DFT results

[PBEsol+SOC] orthorhombic ordered CdS0.5Se0.5 (Pmn2_1, No. 31): calculated minimum direct band gap = 0.461 eV
[HSE06@PBE] LiNbO3 (C2/m), at 12 GPa: calculated minimum direct band gap = 4.998 eV; vs experiment: LiNbO3 (R3c) at ambient pressure: smallest direct gap 3.8 eV (single crystal, optical absorption)
[PBE] rhombohedral LaY2ScO6 (R3, No. 146), +2% strain along the [11-20] axis, no transverse cell relaxation: calculated minimum direct band gap = 4.322 eV
[GLLB-SC] tetragonal PZT 50/50 (I4mm, No. 107), +2% axial strain in the [100] direction: calculated minimum direct band gap = 4.375 eV
[non-SCC DFTB (tight binding)] diamond (carbon): calculated minimum direct band gap = 7.756 eV; vs experiment: smallest direct gap 7.02 eV (diamond, single crystal, 295 K, type IIb, optical)
[LDA] tetragonal Y2In3N5 (I4/mmm, No. 139): calculated minimum direct band gap = 0.637 eV
[HSE06@PBE] RbLiTa2O6 (R3), on the lattice of KLiTa2O6: calculated minimum direct band gap = 4.629 eV
[PBEsol+D3] Sb2Se3, sheet, -1% biaxial strain in its plane: calculated minimum direct band gap = 0.881 eV
[HSE06@PBE] orthorhombic In2GaP3 (Imm2, No. 44), +0.75% axial strain in the [100] direction: calculated minimum direct band gap = 1.797 eV
[PBEsol] Mg2Zn3O5 (Imm2), -2% uniaxial strain along [100]: calculated minimum direct band gap = 1.316 eV; vs experiment: Zn0.6Mg0.4O (alloy, wurtzite, P63mc): optical gap 4.35 eV (film, 298 K, approximate, excitonic absorption edge, barrier layers, optical transmittance)
[PBEsol] trigonal In3GaAl2N6 (P3m1, No. 156), -3% axial strain in the [0001] direction: calculated minimum direct band gap = 0.376 eV
[GW (G0W0@PBE)] tetragonal Al3PAs2 (I-4m2, No. 119), +2.4% axial strain in the [001] direction: calculated minimum direct band gap = 2.539 eV
[HSE06@PBE] trigonal PbCd2ZnSe4 (P3m1, No. 156), at 1.5 GPa: calculated minimum direct band gap = 1.754 eV
[PBE] GaAlS3 (Cc), +1.5% biaxial strain in the (001) plane: calculated minimum direct band gap = 2.309 eV
[vdW-DF] Ga4Se3S (P3m1), +5.4% shear strain between [11-20] and [0001]: calculated minimum direct band gap = 1.006 eV
[HSE06] ScAl5N6 (C2/m), +1% uniaxial strain along [010]: calculated minimum direct band gap = 4.521 eV